DFT results

Crystal; Symmetry; Case; Theory; Result
BeZnTe2; P-4m2; +0.8% uniaxial strain along [110]; PET-OMat-S (machine-learned potential); "E_strain 0.310 meV atom⁻¹; axial stress under uniaxial loading (tensile positive) 0.453 GPa"
Li2MgGeTe4; I-4; +2% biaxial strain in the (001) plane, other dimensions held; r²SCAN; "E_strain 4.123 meV atom⁻¹; average in-plane stress (σ_xx + σ_yy)/2 (tensile > 0) 1.003 GPa"
ordered Ge0.5Si2.5N4; F-43m; -0.8% uniaxial strain along [111]; GAM; "E_strain 1.298 meV atom⁻¹; axial stress under uniaxial loading (tensile positive) -5.412 GPa"
In4AlSb3P2; Cm; +0.5% biaxial strain in the (001) plane; r2SCAN+D4; "E_strain 0.389 meV atom⁻¹; average in-plane stress (σ_xx + σ_yy)/2 (tensile > 0) 0.419 GPa"
Zn5NiO6; C2/m; +3% shear strain between [100] and [010]; rigid-ion Morse (force field); "E_strain 2.959 meV atom⁻¹; τ_shear 3.481 GPa"
cubic titanium trialuminide; -; +1% biaxial strain in the (001) plane; EAM (force field); "E_strain 1.697 meV atom⁻¹; average in-plane stress (σ_xx + σ_yy)/2 (tensile > 0) 1.591 GPa"
ordered Cd0.4Zn0.6S0.4Se0.6; Imm2; -2.25% uniaxial strain along [010]; r²SCAN; "E_strain 2.622 meV atom⁻¹; axial stress under uniaxial loading (tensile positive) -1.590 GPa"
boron monophosphide (BP); P-6m2; -1% uniaxial strain along [1-100]; LDA; "E_strain 1.881 meV atom⁻¹; axial stress under uniaxial loading (tensile positive) -3.891 GPa"